Calculated properties

According to LAK on r2SCAN geometries, an In atom (neighbours O at 2.02, 2.07, 2.14, 2.18 and 2.28 Å; nearest metal Zn at 3.03 Å; 2.74 Å from the defect) at an O vacancy holding one H (charge 0; as H on metal; the missing O was bonded to 2 In and 1 Ga; nearest metals Ga at 2.1 Å, Ga at 2.3 Å, In at 2.5 Å, In at 2.7 Å and In at 3.4 Å) in a-InGaZnO₄ (remark: not checked against measurements; a learned potential made the glass; it may ionize in a larger cell; the isotropic part lacks core polarization; this form is never the stable one in HSE06) has an a_iso(¹¹⁵In) of 191 MHz, a ¹¹⁵In hyperfine coupling tensor principal component (smallest in magnitude) of 188 MHz, a middle eigenvalue of the In-115 hyperfine matrix (ordered by magnitude) of 188 MHz and a largest-magnitude principal value of the ¹¹⁵In hyperfine tensor of 198 MHz.